Calculated properties

formula & space group & system & theory & relative energy vs. the P-3m1 ordering with 0% heteroatomic pairs [meV atom⁻¹] \\
\hline
Ga2TeS & P3m1 & P3m1 order with 17% unlike pairs & LDA & 0.537 \\